At the r2SCAN+rVV10 level, the reaction OMe* → O* + CH3* (ligand's decomposition on a metal; following MeOH → OMe* + H) on clean (111) surface of Al (1.10 nm² slab cell) (remark: not checked against measurements) shows an energy change of the reaction of -1.76 eV.